PW91 run on CdZnTe2 (R3m), (11-20) surface, 4.5 Å film (remark: doubtful: it includes the strain energy of another functional's geometry) finished: surface energy per unit area = 0.2 J m⁻²
PBE run on Sc2GaN3 (P-3m1), (10-10) facet, 10.9 Å thin film finished: surface energy per unit area = 2.6 J m⁻²
WC run on rock-salt TiN, (001) facet, 6.3 Å thin film (remark: doubtful: it includes the strain energy of another functional's geometry) finished: surface energy per unit area = 1.5 J m⁻²
PW91 run on Ta2O5 (Cmmm), (010) facet, 6.5 Å thin film (remark: doubtful: it includes the strain energy of another functional's geometry) finished: surface energy per unit area = 0.6 J m⁻²
PBE run on Rb3Bi (P63/mmc), (0001) surface, 5.8 Å film finished: surface energy per unit area = 0.1 J m⁻²
PBEsol run on TiNbO4 (I-4m2), (100) facet, 5.9 Å thin film (remark: doubtful) finished: surface energy per unit area = 0.8 J m⁻²
MACE-MPA-0 (machine-learned potential) run on beta-NaFeO2-type MgSiN2, (100) facet, 10.6 Å thin film finished: surface energy per unit area = 2.0 J m⁻²
PBE run on chalcopyrite InGaP2 (I-42d), (110) facet, 8.0 Å thin film (remark: doubtful: it includes the strain energy of another functional's geometry) finished: surface energy per unit area = 0.6 J m⁻²
PET-OMat-S (machine-learned potential) run on β-BaZn2P2, (100) facet, 7.9 Å thin film finished: surface energy per unit area = 0.7 J m⁻²
PET-OMat-S (machine-learned potential) run on CrHf2CN2 (P3m1), (11-20) facet, 4.8 Å thin film finished: surface energy per unit area = 2.6 J m⁻²
PBEsol+D3(BJ) run on alpha-quartz SiO2, (0001) facet, 9.1 Å thin film (remark: doubtful: it includes the strain energy of another functional's geometry) finished: surface energy per unit area = 2.4 J m⁻² [experimental value: SiO2 (quartz, P3121): mean surface energy 0.78 J/m² (powder)]
PBEsol run on antifluorite K2S, (111) facet, 4.2 Å thin film finished: surface energy per unit area = 0.2 J m⁻²
rigid-ion Morse (force field) run on LiNbO3-type ZnGeO3 (R3c), (11-20) surface, 10.1 Å film (remark: doubtful: the cell isn't fully relaxed) finished: surface energy per unit area = 1.9 J m⁻²
PBEsol+D3 run on HgMg2SeTe2 (Imm2), (100) facet, 9.0 Å thin film (remark: doubtful: it includes the strain energy of another functional's geometry) finished: surface energy per unit area = 0.5 J m⁻²
PET-OMAD-S (machine-learned potential) run on TiPdSi2 (Pmc21), (010) surface, 14.3 Å film finished: surface energy per unit area = 1.5 J m⁻²
r2SCAN+D4 run on SrZn2Sb2 (P-3m1), (10-11) facet, 10.4 Å thin film (remark: doubtful: it includes the strain energy of another functional's geometry) finished: surface energy per unit area = 0.7 J m⁻²
PET-OMat-S (machine-learned potential) run on Ga3P2As (I-4m2), (100) surface, 7.8 Å film finished: surface energy per unit area = 0.7 J m⁻²
SevenNet-l3i5 (machine-learned potential) run on RuCo2 (P-3m1), (0001) surface, 6.2 Å film finished: surface energy per unit area = 3.9 J m⁻²
LDA (VWN) run on WMo2 (Fmmm), (001) facet, 6.7 Å thin film (remark: doubtful: it includes the strain energy of another functional's geometry) finished: surface energy per unit area = 3.4 J m⁻²
PW91 run on VCoNiSi3 (R3m), (11-20) facet, 3.8 Å thin film (remark: doubtful: it includes the strain energy of another functional's geometry) finished: surface energy per unit area = 2.0 J m⁻²
PBEsol run on TiIrO4 (Cmmm), (010) facet, 12.9 Å thin film finished: surface energy per unit area = 1.0 J m⁻²
PBE run on Sc2O3 (R-3), (11-20) facet, 8.1 Å thin film (remark: doubtful: it includes the strain energy of another functional's geometry) finished: surface energy per unit area = 1.3 J m⁻²
PBEsol run on AgPt3Au2 (C2), (100) facet, 7.0 Å thin film finished: surface energy per unit area = 1.4 J m⁻²
PBEsol run on YCuTe2 (P3m1), (11-20) facet, 4.3 Å thin film finished: surface energy per unit area = 0.5 J m⁻²
WC run on TiSi (Cmmm), (010) facet, 6.3 Å thin film (remark: doubtful: it includes the strain energy of another functional's geometry) finished: surface energy per unit area = 1.3 J m⁻²
r2SCAN run on W2GeSi3 (P4mm), (110) facet, 6.9 Å thin film (remark: doubtful: it includes the strain energy of another functional's geometry) finished: surface energy per unit area = 2.2 J m⁻²
PBEsol run on Pb5SSe2Te2 (R3m), (11-20) surface, 4.4 Å film finished: surface energy per unit area = 0.3 J m⁻²
EAM (force field) run on theta-Al2Cu, (100) facet, 9.1 Å thin film finished: surface energy per unit area = 1.3 J m⁻²
LDA run on Li (Fm-3m), (110) surface, 9.2 Å film finished: surface energy per unit area = 0.6 J m⁻²
PBEsol run on Hf4ZrC5 (C2/m), (110) facet, 9.3 Å thin film finished: surface energy per unit area = 3.8 J m⁻²
PBE run on Sr2HfRuO6 (I4/m), (100) surface, 5.7 Å film finished: surface energy per unit area = 1.1 J m⁻²
PBE run on IrPtAl2 (P4/mmm), (110) facet, 4.1 Å thin film finished: surface energy per unit area = 1.9 J m⁻²